First-principles data

Task: estimate the DFT (LDA) result for a sheet of alpha-MoO3 (space group Pnma) (2 layers).
Answer: cleavage energy Ecl 0.41 J/m²